DFT results

Q: What does r2SCAN + T-matrix and Boltzmann transport give for substitutional rhodium (Rh_Ge) in diamond-cubic Ge in Fd-3m, no. 227 (charge -1, no free-carrier scattering, 1e20 defects/cm³) (remark: this method missed its lab check on dopants that give free carriers; rough, as its electronic state depends on the k-points)?
A: The lattice thermal conductivity at 300 K with defect scattering from the mass difference only is 56.8 W m⁻¹ K⁻¹ and the lattice thermal conductivity at 300 K with defect scattering from force-constant changes only is 23.7 W m⁻¹ K⁻¹.